{"formula": "Sc5As2Se2", "sg": "Cmce", "xc": "r²SCAN", "average Bader charge of Sc [e]": 1.43, "average Bader charge of As [e]": -1.94, "average Bader charge of Se [e]": -1.64}
{"formula": "RbTl2Zn2F7 (rubidium thallium zinc fluoride)", "sg": "No. 139", "xc": "r²SCAN", "average Bader charge of Rb [e]": 0.90, "average Bader charge of Tl [e]": 0.87, "average Bader charge of Zn [e]": 1.51, "average Bader charge of F [e]": -0.81}